- tetragonal ScHf2Pt3 (P4/mmm, #123): AM05 calculated band gap E_g 0.0 eV
- monoclinic YVOSe2 (C2/m, #12), at 2.5 GPa: r2SCAN+D3(BJ) calculated band gap E_g 0.0 eV
- monoclinic TaNb2N3 (Cm, #8): hybrid DFT (HSE06) calculated band gap E_g 0.0 eV
- GaAl2NP2 (P3m1), +0.5% biaxial strain in the (0001) plane: hybrid DFT (HSE06) (remark: doubtful: the cell may not be fully relaxed) calculated band gap E_g 0.9 eV
- cubic La2InAl (Fm-3m, #225): hybrid DFT (HSE06) calculated band gap E_g 0.0 eV
- cubic VWCr2 (Fm-3m, #225): hybrid DFT (HSE06) calculated band gap E_g 0.0 eV
- orthorhombic La2O3 (lanthanum(III) oxide) (Pnma, #62): B1WC calculated band gap E_g 3.7 eV [expt.: La2O3 (P-3m1): band gap 6.0 eV]
- orthorhombic ZrTiPt (Imma, #74): hybrid DFT (HSE06) calculated band gap E_g 0.0 eV